Computed values

* F-Ge(110) surface with each top Ge atom singly terminated, etch step (*Ge)GeF3 + HF(g) → *GeH + GeF4(g) (HF breaking the last Ge-Ge back bond; once the site has reacted with 2 F2), simulation cell of 1.36 nm²: RPBE//r2SCAN+rVV10 (remark: r2SCAN+rVV10 missed its lab check on barriers) E_a (from the adsorbed state) 2.25 eV, barrier height relative to the separated reactants 2.28 eV
* α-cristobalite SiO2(101) with 4.9 single silanols per nm², reaction O-SiH2I* + H2O + H2O → O-SiH2(OH)* + HI + H2O (co-reactant's ligand exchange; following O-H* + SiH2I2 → O-SiH2I* + HI; the grafted Si is bonded to one O of the surface), 1.63 nm² cell: RPBE//r2SCAN+rVV10 (remark: r2SCAN+rVV10 missed its lab check on barriers; a higher saddle may lie on the way) highest minimum-to-saddle barrier 0.90 eV, E_a,rev (largest minimum-to-saddle rise) 0.73 eV
* bare wurtzite ZnO(10-10), reaction AlMe2* → AlMe* + Me* (further dissociation; following AlMe3 → AlMe2* + Me*; the grafted Al is bonded to two O and one Zn of the surface), 1.34 nm² cell: RPBE//r2SCAN+rVV10 (remark: not checked against measurements) ΔE‡ 0.19 eV, energy barrier of the reverse step 0.34 eV
* otherwise H-covered Si(001)-2×1 with unrebonded SB steps, reaction SiCl3* + H* → SiCl2* + HCl(g) (elimination from an adsorbed fragment; the group's Cl leaves with the other site's H) at two neighbouring atoms of a step's edge (Si-SiCl3 and Si-H), 4.73 nm² cell: RPBE//r2SCAN+rVV10 (remark: not checked against measurements; a lower path may exist) ΔE‡ 2.98 eV